First-principles data

transition-state theory on RPBE//r2SCAN+rVV10 predicts that the reaction GeH2* → Ge* + H2(g) (elimination from an adsorbed fragment; the group's H leaves with one of its own H atoms) bridging neighbouring atoms of two dimers in one row (Ge and Ge) on Ge-terminated Si(001)-(2×1), clean apart from the reaction site, with Ge as the top atomic layer (2.36 nm² surface cell) (remark: not checked against measurements; other bonds change too; the surface rearranged as it relaxed) has a decadic logarithm of the kinetic constant for passing over the barrier, k in s⁻¹, at 400 °C of 6.0, a decadic logarithm of the kinetic constant for passing over the barrier, k in s⁻¹, at 600 °C of 7.8, a decadic logarithm of the kinetic constant for passing over the barrier, k in s⁻¹, at 800 °C of 8.8 and a decadic logarithm of the kinetic constant for passing over the barrier, k in s⁻¹, at 1000 °C of 9.6.

r2SCAN+rVV10//rev-vdW-DF2 gives CH3CH2OH adsorbed on Rh(111) precovered with 9.9 CO per nm² (1.01 nm² cell) (remark: the same calculation in rev-vdW-DF2 missed its lab check on clean surfaces; the slab's lower magnetic state isn't used) an E_ads (negative if bound) of -1.03 eV and a change in E_ads with respect to the pristine surface (positive = less strongly bound) of -0.08 eV.

HISS gives Sr at the Ga position (SrGa) in hexagonal GaN (μ_tot(q = 0) = 1 μB, μ_tot(q = -1) = 0 μB) (remark: such values missed their lab check) a photon energy of vertical emission on electron capture at charge 0, if radiative of 2.17 eV, a vertical optical ionization energy, electron to the conduction band, initial charge state -1 of 3.64 eV, a vertical emission energy for radiative capture of a hole by the defect in charge state -1 of 0.41 eV and a vertical photoionisation energy for hole release from charge state 0 of 1.89 eV.

PBE0-D3(BJ)//ωB97X-D3(BJ) gives the gas-phase reaction HfCpCl3 + Si(OH)(NH2)3 → Hf(OSi(NH2)3)Cl3 + CpH (second reactant: a molecular model of a silanol on nitride; surface modeled: silicon nitride) (remark: not checked against measurements; another of the model's groups binds in the highest saddle, which may lie too low) an activation enthalpy at 298 K relative to the separated reactants on the singlet surface of 9.0 kJ/mol.

ωB97M-V//r2SCAN+rVV10 gives the etch reaction LaF3(s) + HI(g) → LaF2I(g) + HF(g) of bulk solid phase of LaF3 (P-3c1) (remark: only r2SCAN+rVV10 has a lab check's verdict) a ΔE_overall per atom removed of 4.70 eV.

harmonic transition-state theory on optB88-vdW//rev-vdW-DF2 predicts that *Al(CH3)ClF → *AlClF + *CH3 on the Al-terminated (100) facet of RuAl (remark: the same calculation in rev-vdW-DF2 missed its lab check on barriers; no saddle, as the path falls straight to the products) has a log10(k_f/s⁻¹) at 200 °C of 2.0, a log10(k_f/s⁻¹) at 300 °C of 4.0, a log10(k_f/s⁻¹) at 400 °C of 5.3, a log10 of the reverse rate constant in s⁻¹ at 300 °C, per site at unit coverages of 8.7 and a log10 of the reactive sticking coefficient at 300 °C of 0.0.

ωB97X-D3(BJ) gives the gas-phase reaction CH3C(O)OH + Si(OCH3)(OSiH3)3 → CH3OH + Si(OSiH3)3(OC(O)(CH3)) (second reactant: a molecular model of a methoxy group; surface modeled: silica) a change in entropy from reactants to products at 298 K and 1 bar of -33.0 J/(mol K) and a zero-point vibrational energy contribution to the heat of reaction of 0.0 kJ/mol.

DFT-r2SCAN predicts that one Al interstitial in carbon-doped oxide (SiCOH) with a methyl-to-Si ratio of 1/3 (charge state +1, ground-state site in each structural model, averaged over models) (remark: the glass is a bond-switching model) has a net atomic charge of Al from Bader analysis of 2.49 e and a M_tot of 0 μB.

scalar-relativistic r2SCAN predicts that an isolated system of one neutral chromium atom and one neutral lead atom (lowest state found, a positive value means Pb is the positive end of the dipole) has a dipole moment at a separation of 0.3 Å of -3.15 D, a dipole moment at a separation of 0.35 Å of 2.92 D, a dipole moment at a separation of 0.4 Å of 3.05 D, a dipole moment at a separation of 0.45 Å of 1.70 D, a dipole moment at a separation of 0.5 Å of -0.26 D and a dipole moment at a separation of 0.6 Å of -2.92 D.

DFT-HSE06 predicts that t-ZrO2 (space group P42/nmc) co-doped with 6.25% Al and 6.25% Y on cation sites plus 3.12% compensating V_O per O site (σ = 0, single SQS configuration, Zr28Al2Y2O62) (remark: not checked against measurements; the tetragonal cell is distorted, and is tetragonal only on average) has a calculated band gap E_g (counting any defect levels) of 5.54 eV.

optB88-vdW on rev-vdW-DF2 geometries gives an ordered monolayer of the carboxylic acid C9H18O2 (R-COOH → RCOO* + H*, R = octyl, H* on a surface anion) on (-111) face of bare monoclinic ZrO2 (remark: this kind of calculation missed its lab check) a most favorable packing density by energy per molecule (2.25 or 4.51) of 2.25 molecules/nm².

DFT-HSE06 gives a Sn–C defect pair (SnSi–CO) in α-quartz SiO2 (P3221, trigonal) (charge -1, spin 1/2, about C1 symmetry, nucleus: O with 2 Si at 1.60 to 1.61 Å, 3.22 Å from the atom with the most spin) an a_iso(¹⁷O) of -4.51 MHz, an electron–nuclear dipolar coupling constant T for ¹⁷O (A∥ = A_iso + 2T) of -1.02 MHz, an electric quadrupole interaction constant eQV_zz/h of O-17 of -5.43 MHz, a η_Q of 0.20, a N↑ − N↓ in the atom's Voronoi cell of 0.010 electrons and a s contribution to the site's PAW-sphere spin magnetisation of 0.001 electrons.

CCSD(T)//ωB97X-D3(BJ) gives the gas-phase dissociative ionization e⁻ + InCl(OMe) → In(OMe)⁺ + Cl + 2 e⁻ (remark: not checked against measurements) a thermochemical threshold E_th(0 K) of 10.30 eV.

PBE0-D3(BJ)//ωB97X-D3(BJ) predicts that the gas-phase oxidative addition IrCp(CO) + H2O → IrHCp(OH)(CO) (remark: the same calculation in ωB97M-V missed its lab check on transition metals' reaction enthalpies; strong spin-orbit coupling is left out) has a H(products) − H(reactants) at 298 K of -120.9 kJ/mol.

DFT-r2SCAN predicts that a vacancy of Ge in alpha-quartz GeO2 (P3121) (charge -2) (remark: such values missed their lab check) has an initial-state Ge 2p core-level binding energy shift relative to the pristine crystal for an atom 4.1 Å from the defect center of -1.54 eV, an initial-state O 1s core-level binding energy shift relative to the pristine crystal for an atom 4.2 Å from the defect center of -1.64 eV, an O 1s binding energy shift from the defect-free crystal in the initial-state approximation, for one atom 4.5 Å from the defect centre (lower value of 2 site types at this distance) of -1.91 eV, an initial-state O 1s core-level binding energy shift relative to the pristine crystal for an atom 4.5 Å from the defect center (higher value of 2 inequivalent site types at that distance) of -1.45 eV, an initial-state O 1s core-level binding energy shift relative to the pristine crystal for an atom 5.9 Å from the defect center of -1.56 eV and an initial-state O 1s core-level binding energy shift relative to the pristine crystal for an atom 6.0 Å from the defect center of -1.88 eV.

RPBE gives O (interstitial) at the (111) Al3Sc // (0001) Ru coincidence interface (one solute atom per 0.87 nm², with Ru strained 2.7% and 2.7% to fit a 3:13 surface-cell match at 16.1° rotation) (remark: the same calculation in r2SCAN missed its lab check; an idealized interface, with no sites tried inside the Ru; the conductor would break within itself first) a ΔW_sep per solute atom (Rice-Wang), solute on the Ru fracture surface, negative for embrittlement of 0.28 eV.

ωB97M-V//ωB97X-D3(BJ) predicts that the splitting of a free, rearranged PH(CF3)⁺ ion into neutral P(CF3) and a singly charged hydrogen cation (remark: not checked against measurements) has a 0 K dissociation energy of 8.54 eV.

ωB97X-D3(BJ) gives gaseous Ni(CH2CHCH2)Cl a dipole moment μ of 5.33 D.

r2SCAN+rVV10 predicts that the etch step Cl2(g) → Cl (on 1 O) + Cl (on 1 Ti) (Cl2 breaking its Cl-Cl bond) on pristine rutile TiO2(110) (1.15 nm² surface cell) (remark: not checked against measurements; sensitive to the slab's thickness) has an initial-state adsorption energy E_ads (negative values indicate binding) of -0.58 eV and a reaction energy relative to the separated reactants of -0.74 eV.

LAK ΔSCF on r2SCAN geometries predicts that a Ga atom (with a share of the trapped electrons; neighbours O at 1.85, 1.93 and 1.99 Å; nearest metal Ga at 2.47 Å; 1.46 Å from the defect) at an O vacancy holding one H (charge -1; as H on metal; the missing O was bonded to 4 Ga; nearest metals Ga at 1.2 Å, Ga at 1.5 Å, Ga at 3.2 Å, Ga at 3.4 Å and Ga at 3.4 Å) in non-crystalline Ga2O3 (remark: not checked against measurements; a learned potential made the glass; metals trap two of the electrons, and in HSE06 such forms are almost never as stable as charge +1; without the cell's charged background, about 0.2 eV higher per unit of positive charge) has a Ga 2p core-level shift (CLS) from the mean Ga binding energy in the pristine film of -0.14 eV.

LAK gives tetragonal Cu4RbSe3 (P4/mmm, tetragonal) (relaxed using the r2SCAN functional) an average carrier speed at the Fermi level of 3.25 ×10⁵ m/s.

PBE0-D3(BJ) gives the gas-phase reaction Co(CO)2(NO)(NH3) → Co(CO)(NO)(NH3) + CO (remark: this method missed its lab check; the functionals disagree widely) a BDE_298 of 125.2 kJ/mol and a ΔS(298 K, 1 bar) for the reaction of 157 J/(mol K).

ωB97M-V//ωB97X-D3(BJ) predicts that the TaCl3⁺ + O dissociation pathway of isolated TaOCl3⁺ (remark: not checked against measurements) has a 0 K dissociation energy of 4.24 eV.

ωB97M-V//ωB97X-D3(BJ) gives the gas-phase dissociative ionization e⁻ + SiCl2(NCMe) → SiCl2 + MeCN⁺ + 2 e⁻ (NCMe: acetonitrile) (remark: not checked against measurements) a thermochemical threshold E_th(0 K) of 12.27 eV.

DD-RSH-CAM gives an interstitial Pd atom (Pd_i) in 2H-AlN (remark: a lower state may be missing; this method missed its lab check on levels) a ZPL (e⁻ capture at q = +1) of 3.93 eV, a reorganization energy for electron capture by the q = +1 defect of 0.97 eV, a mean phonon energy ħω for electron capture at q = +1 of 75 meV, a lower-bound Huang-Rhys factor for capture of an electron by the defect with charge +1 of 13.0, a classical barrier for electron capture by multiphonon emission at a center of charge +1 of 2.25 eV and a luminescence band maximum for radiative capture of an electron by the defect with charge +1 of 2.96 eV.

B2GP-PLYP-D3(BJ)//ωB97X-D3(BJ) gives bond scission in a free MoCl4(OH) molecule to form MoCl4 and OH (remark: not checked against measurements) a bond dissociation energy (BDE) at 0 K of 2.62 eV.

rev-vdW-DF2 predicts that solid Sn(C4H10Se)2Cl4 (C4H10Se has SMILES CC[Se]CC) (molecular crystal, space group P21/c, 2 formula units per primitive cell) has a mean r(Sn–Cl) of 2.477 Å, a mean r(Sn–Se) of 2.748 Å, a shortest intermolecular chlorine–hydrogen contact distance of 2.81 Å, a shortest intermolecular selenium–hydrogen contact distance of 2.94 Å and a shortest intermolecular H···H distance of 2.32 Å.

DFT-HSE06 gives Cr at the In position (CrIn) in c-In2O3 (In site in a shell of 6 O, mean radius 2.19 Å, charge states +1 and 0 with net moments of 2 μB and 3 μB respectively, the 0 state being metastable) (remark: the host also self-traps holes; such barriers missed their lab check, and real ones can be far lower) a classical thermal barrier for hole capture from the 1D configuration-coordinate model, starting charge state 0 of 0.08 eV and a Marcus barrier for valence-band hole capture by the 0 charge state of 0.05 eV.

DFT-r2SCAN predicts that polar orthorhombic (Pca21) Hf0.5Zr0.5O2 with Sc on 3.12% of the cation sites and Ta on 3.12% of the cation sites (stress-free, one quasi-random Hf15Zr15ScTaO64 cell, uniform polarization reversal through the tetragonal structure) (remark: the same calculation in r2SCAN+rVV10 missed its lab check; real films switch at far lower fields) has an intrinsic coercive field from the maximum slope of the switching path, forward of 14.1 MV/cm and an E_c,int from the path's maximum slope, backward direction of 14.7 MV/cm.

ωB97M(2) with measured sublimation enthalpies predicts that the Mo(CH2CHCH2)4/O2 process for Mo, Mo(CH2CHCH2)4(g) + 6 O2(g) → Mo(s) + 12 CO(g) + 10 H2(g) (remark: the same calculation in ωB97M-V missed its lab check) has a ΔH_rxn(298 K) of -16.18 eV.

ωB97M-V//r2SCAN+rVV10 gives HfCp2Cl2 adsorbed on amorphous Si2N2O with 1.7 NH2, 3.4 OH and 3.4 NH per nm² (adsorbed without dissociation, 0.85/nm²) (remark: not checked against measurements; one small patch, and a learned potential made the glass; the surface is metastable, as it has a lower form) an adsorption energy E_ads (negative = exothermic) of -1.05 eV.

r2SCAN+rVV10 gives a surface O atom (bonded to H and Hf, and to Hf of the adsorbate; 0.1 Å above the adsorbate-free surface's top heavy atom) beside the adsorbed product of the step O-HfBr3* + H2O → O-HfBr2(OH)* + HBr (earlier: HfBr4 binds at O-H and loses Br as HBr) on hydroxylated monoclinic HfO2 (-111) facet with 2.3 terminal OH and 2.3 μ-OH groups per nm² (0.76 nm⁻² coverage) (remark: the product may have lower forms) a r(O-H) of 0.97 Å, a r(O-Hf) of 2.25 Å and a surface–adsorbate O–Hf bond length of 2.11 Å.